DFT results

1. hexagonal Ba₃La intermetallic in P6̄m2: SevenNet-0 (machine-learned potential) (remark: without LO-TO splitting) highest Γ-point phonon frequency 71 cm⁻¹
2. SnPt2SSe5 in P3m1: DFT-r2SCAN calculated bandgap 0.3 eV
3. Ba2AuCu2 in R-3m, on the lattice of Ba2RhCu2: DFT-r2SCAN mean distance to the closest neighbouring atom 2.783 angstrom, ⟨dNN⟩ (Au site, 6-fold coordination) 2.556 angstrom
4. tetragonal ordered Cd₀.₄Zn₀.₆Te in I4̄m2: DFT-HSE06 calculated bandgap 1.8 eV [experiment: Cd0.4Zn0.6Te (alloy, zincblende, F-43m): optical gap 1.7 eV (film, direct, thermally evaporated, annealed at 400 C in Ar, UV-VIS-NIR spectroscopy)]
5. In2Ga2Al2Sb5As in P1: GW (G₀W₀@HSE06) calculated bandgap 1.0 eV
6. tetragonal Ta₃Ru intermetallic in P4/mmm: rev-vdW-DF2 mean atomic volume 17 A^3/atom
7. cubic spinel Ge₃N₄: PET-OMat-S (machine-learned potential) orientation-averaged phonon thermal conductivity at 300 K 39.49 W m-1 K-1, orientation-averaged phonon thermal conductivity at 300 K for isotopically pure material 42.83 W m-1 K-1
8. rhombohedral InAl₃Sb₂As₂ in R3m: DFT-HSE06 mean atomic volume 27 A^3/atom
9. B7N5P2 in I-4m2: PET-OMat-S+D3(BJ) (machine-learned potential) lowest zone-centre optic mode frequency (negative when imaginary) 192.7 cm⁻¹, orientation-averaged phonon thermal conductivity at 300 K 166.6 W m-1 K-1, phonon thermal conductivity κph in the plane normal to c at 300 K 208.4 W m-1 K-1, orientation-averaged phonon thermal conductivity at 300 K for isotopically pure material 189.4 W m-1 K-1
10. rhombohedral ordered Mg₀.₆Zn₀.₄S in R3m, cell parameters taken from Cd₃Zn₂S₅: DFT-HSE06 calculated bandgap 3.3 eV
11. orthorhombic SiSSe in I2₁2₁2₁: DFT-r2SCAN (remark: without LO-TO splitting) highest Γ-point phonon frequency 531 cm⁻¹
12. monoclinic Ta₄NbW intermetallic in C2/m, biaxial ε∥ = -1.6%, (010) plane: optB86b-vdW electronic density of states near the Fermi level (within about 0.2 eV) 1.139 states/eV per atom
13. tetragonal Hf₂Zr₂C (hafnium zirconium carbide) in P4/mmm: BEEF-vdW (remark: without LO-TO splitting) highest Γ-point phonon frequency 489 cm⁻¹
14. rhombohedral BaBi₂Al₂O₇ (barium bismuth aluminum oxide) in R32, biaxial ε∥ = -0.75%, (0001) plane: MACE-MPA-0 (machine-learned potential) mean atomic volume 19 A^3/atom
15. monoclinic Ti₂TaC₂ (titanium tantalum carbide) in C2/c: DFT-HSE06 calculated bandgap 0.0 eV
16. AuCuIn4 in P4/mmm, +0.5% biaxial strain in the (110) plane: DFT-PBEsol mean atomic volume 22 A^3/atom
17. TaIrSi in F-43m: DFT-HSE06 calculated Eg (direct) 2.272 eV, directionally averaged hole effective mass (harmonic mean) 0.635 m0, polycrystalline shear modulus in the Voigt-Reuss-Hill approximation 101.3 GPa, VRH Young's modulus 266.2 GPa, C11 337.6 GPa, C12 187.2 GPa
18. WPt2Cu in P4/mmm, +0.75% biaxial strain in the (100) plane: PET-OMAD-S (machine-learned potential) E(ε) − E(0) 1.932 meV/atom, average in-plane stress (σxx + σyy)/2 (tensile > 0) 2.840 GPa
19. YAgSe2 in P-3m1: DFT-PBEsol (remark: doubtful) direction-averaged optical dielectric constant 11.43, directionally averaged long-wavelength refractive index 3.380
20. triclinic CsTlAg₂Br₃Cl in P1: DFT-r2SCAN E_f -1.1 eV per atom
21. Na2SnTeO6 in R3, -2% uniaxial strain along [0001]: HSE06+BSE Eb^exc of the direct-exciton ground state 0.846 eV, 589 nm refractive index with excitonic contributions included 1.917
22. orthorhombic TiIrCu intermetallic in Cmcm, under 7.5 GPa pressure: DFT-PBEsol (remark: without LO-TO splitting) highest Γ-point phonon frequency 305 cm⁻¹
23. rhombohedral InGa₂BAs₄ in R3m, biaxial ε∥ = -1.6%, (0001) plane: DFT-PBEsol electronic density of states near the Fermi level (within about 0.2 eV) 0.038 states/eV per atom, E(ε) − E(0) 5.286 meV/atom, average in-plane stress (σxx + σyy)/2 (tensile > 0) -2.505 GPa
24. tetragonal ordered BeS₀.₅Te₀.₅ in I4̄2d, biaxial ε∥ = +1.2%, (001) plane: DFT-r2SCAN strain perpendicular to the (001) plane -0.940 %